[r²SCAN+rVV10] TaSSe [R3m, no. 160], 2D sheet, 4-layer stack: N(E) within ~0.2 eV of E_F = 0.756 states/eV per atom
[DFT (r2SCAN)] InGa3AsSb3 [Pmm2, no. 25], V_Ga× (site 2 of 3), cell size N_atoms = 32: average outward breathing displacement of the defect's nearest neighbours = -0.318 Å, maximum atomic displacement in the host lattice = 0.361 Å
[vdW-DF2] SrCu2O3 [Cmmm, no. 65], Au_Cu, 1 out of 12: N(E) within ~0.4 eV of E_F = 0.295 states/eV per atom
[PET-MAD-S 1.6 (machine-learned potential)] Rh5Pt7 [C2/m], Ir substituting for Pt (next to 6 Pt and 6 Rh), 1 in 21: ΔE_sub = 0.2 eV
[LAK] TiV14W12 [I4/mmm]: N(E) within ~0.4 eV of E_F = 1.021 states/eV per atom
[SCAN+rVV10] Sc3AlTe6 [R-3, no. 148]: reciprocal of the direction-averaged inverse hole effective mass = 0.227 mₑ, ΔH_mix relative to Sc2Te3 (R-3) and Al2Te3 (R-3) = 20.43 meV/atom
[DFT (r2SCAN)] defect chalcopyrite CdAl2S4 [I-4, no. 82]: unit-cell parameter a = 5.597 Å, unit cell dimension c = 10.15 Å [experiment: a = 5.553 Å (tetragonal)]
[DFT-PBEsol] (010)-oriented K5H3F2 surface [C2/m, no. 12], 7.7 Å thick: EA = 0.9 eV
[DFT (r2SCAN)] Ruddlesden–Popper Sr3Ti2O7 [I4/mmm]: calculated bandgap = 2.3 eV [experiment: band gap 3.2 eV (layered perovskite)]
[DFT-PBEsol] LiHg2GaTe4 [I-42m, no. 121]: isotropic shear modulus μ (Hill approximation) = 13.13 GPa, Hill Young's modulus E_H = 35.00 GPa, elastic stiffness coefficient c11 = 46.23 GPa, elastic stiffness coefficient c12 = 28.49 GPa, elastic stiffness coefficient c13 = 29.80 GPa, elastic stiffness coefficient c33 = 44.90 GPa
[DFT-PBEsol] Mg2PdSn2 [I41/amd, no. 141]: formation energy per atom = -0.4 eV atom⁻¹
[vdW-DF-cx] Ge3Sb2SeTe5 [Cm, no. 8], Cu_i×, 33-site supercell, all Δμ = 0 relative to the elemental phases (remark: doubtful: it includes the strain energy of another functional's geometry): ΔE_f = 1.5 eV
[DFT-PBEsol] YMg7C8N16 [P2/m, no. 10], dopants far apart: calculated maximum gap around the Fermi energy = 3.271 eV, calculated electronic gap between occupied and empty levels = 0.000 eV
[MS-B86bl] (100)-oriented InGa2P3 surface [C2/m, no. 12], 6.0 Å thick: EA = 3.8 eV
[r²SCAN+SOC] (001)-oriented LaZrTe3 surface [C2/m, no. 12], 9.4 Å thick: N(E) within ~0.2 eV of E_F = 0.568 states/eV per atom
[DFT-PBEsol] HfZrS2Se2 [Pm]: calculated bandgap = 0.6 eV
[SevenNet-l3i5 (machine-learned potential)] Mo6SnSe8 [R-3, no. 148], V_Se× (3-fold site), 30-site supercell, all Δμ = 0 relative to the elemental phases: ΔE_f = 1.9 eV
[r²SCAN+SOC] Ti4VMo [Amm2] (remark: doubtful: it includes the strain energy of another functional's geometry): ΔH_mix relative to V5Mo (Cmmm) and Ti5Mo (Cmmm) = 70.44 meV/atom
[hybrid DFT (HSE06)] Ru2PtGa3 [P4/mmm, no. 123], V_Pt×, 24-site supercell, all Δμ = 0 relative to the elemental phases (remark: doubtful: it includes the strain energy of another functional's geometry): ΔE_f = 1.6 eV
[hybrid DFT (HSE06)] ScRhNiZn [F-43m, no. 216], Zn_Sc×, cell size N_atoms = 32: N(E) within ~0.4 eV of E_F = 0.287 states/eV per atom
[r²SCAN+rVV10] (100)-oriented Sr2PbGe2 surface [Cmmm, no. 65], 6.0 Å thick: work function Φ = 3.4 eV
[rVV10] Bi2SSe2 [C2/m, no. 12]: isotropic shear modulus μ (Hill approximation) = 22.04 GPa, Hill Young's modulus E_H = 55.51 GPa, Voigt-Reuss-Hill Poisson ratio ν_VRH = 0.260
[HSEsol] (110)-oriented Fe4Pt3Ni surface [P4/mmm, no. 123], 3.8 Å thick: calculated bandgap = 0.0 eV
[SG4] Sc2Cu3Ga [R-3m, no. 166], Si_Ga, 1 out of 4: ΔE_sub = -0.5 eV